DFT results

We ran DFT-PBEsol on a freestanding sheet of Al₄InGaSe₆ and found that its energy of mixing from In5GaSe6 and Al5GaSe6 as such sheets is -3.981 meV/atom.
We ran DFT-PBEsol on a freestanding sheet of Al₃In₂GaSe₆ and found that its energy of mixing from In5GaSe6 and Al5GaSe6 as such sheets is -10.87 meV/atom.